Simulation summary

Formula  Symmetry  System  Functional  Remark  Result
CuPt-ordered GaAlAs<sub>2</sub>  No. 160  -  LDA  without LO-TO splitting  maximum zone-center phonon frequency (no LO-TO splitting) 366 cm⁻¹
Y<sub>2</sub>ScAlO<sub>6</sub>  No. 187  under an applied pressure of 6 GPa  PBEsol  -  length of lattice vector a 3.473 Å; lattice parameter c 11.60 Å; density 4.739 g/cm³; average nearest-neighbour interatomic distance 1.988 Å; smallest first-neighbour distance of aluminum 1.776 Å; longest Al–neighbour distance in the first coordination sphere 1.776 Å